Simulation summary

Calculations on orthorhombic AlInScY2N5 in Imm2 with HSE06 (remark: doubtful: it includes the strain energy of another functional's geometry) yield a Sc3InAlN5–Y3InAlN5 mixing energy (Imm2 endmembers as reference) of 9.871 meV atom⁻¹.